At the DD-PBE0 on HSE06 geometries level, Cl(i)–S(Si) in diamond cubic Si (No. 227) (charge 0, spin 1/2, about Cs symmetry, nucleus: Si with 3 Si at 2.30 to 2.31 Å, with the most spin) (remark: the isotropic part lacks core polarization) shows an isotropic ²⁹Si hyperfine coupling a of -67.1 MHz and an axial ²⁹Si hyperfine coupling b (A∥ = a + 2b) of -45.8 MHz.